Computed values

## bixbyite In2O3 (Ia-3), Te on O's site, net spin 1 μB at charge +3 and 0 μB at charge +2, in a metastable form at charge +2
r2SCAN results
remark: it has rearranged away from the named sites; one charge is never the lowest (negative U); such energies were too low in their lab check
E$_{abs}$ for electron photoemission to the conduction band from q = +2 (vertical): 1.57 eV